Computed values

1. La2RhIrAs2O2 in P-4m2, no. 115: r²SCAN PDOS(EF) of oxygen 2p orbitals per eV per atom of O 0.033
2. AgZnSn in C2/m, no. 12: r²SCAN PDOS(EF) of silver 4d orbitals per eV per atom of Ag 0.040, PDOS(EF) of zinc 3d orbitals per eV per atom of Zn 0.008, PDOS(EF) of tin 5s orbitals per eV per atom of Sn 0.087, PDOS(EF) of tin 5p orbitals per eV per atom of Sn 0.41
3. Nb2V2GeSi in P4mm, no. 99: r²SCAN PDOS(EF) of niobium 4d orbitals per eV per atom of Nb 0.64, PDOS(EF) of vanadium 3d orbitals per eV per atom of V 0.49, PDOS(EF) of germanium 4s orbitals per eV per atom of Ge 0.003, PDOS(EF) of germanium 4p orbitals per eV per atom of Ge 0.053, PDOS(EF) of silicon 3p orbitals per eV per atom of Si 0.058
4. Ca4Mn3SbO12 in P-1, no. 2: r2SCAN+U PDOS(EF) of calcium 3d orbitals per eV per atom of Ca 0.005, PDOS(EF) of manganese 3d orbitals per eV per atom of Mn 0.31, PDOS(EF) of antimony 5s orbitals per eV per atom of Sb 0.025, PDOS(EF) of antimony 5p orbitals per eV per atom of Sb 0.007, PDOS(EF) of oxygen 2p orbitals per eV per atom of O 0.056